Computed values

## methylated amorphous SiO2 (a model of SiOCH), with 2.8 Si-CH3 and 1.4 OH per nm², reaction O-H* + RuCp2 → O-Ru(C5H5)* + CpH (RuCp2 = bis(cyclopentadienyl)ruthenium) at a full inhibitor layer of (dimethylamino)trimethylsilane (bound by SiMe3(NMe2) + H* → SiC3H9* + C2H7N; 0.7 per nm²), 1.45 nm² cell, gas at 10 Pa
transition-state theory on r²SCAN+rVV10 results
remark: not checked against measurements; one patch of a glass that a learned potential made; the slab may have a lower form; with estimated vibrations
Arrhenius activation energy at 250 °C, relative to the adsorbed state: 2.39 eV
log₁₀ of the Arrhenius prefactor for the surface reaction starting from the adsorbed state, in s⁻¹, at 250 °C: 12.0
log k (base 10, k in s⁻¹) for the surface reaction from the adsorbed state at 250 °C: -11.0
log10 of the rate constant of the reverse reaction in s⁻¹ at 250 °C: 6.8
−k<sub>B</sub> d ln k<sub>des</sub>/d(1/T) of the gaseous product at 250 °C: 1.39 eV
log10(A<sub>des</sub> / s⁻¹) for the gaseous product at 250 °C: 18.6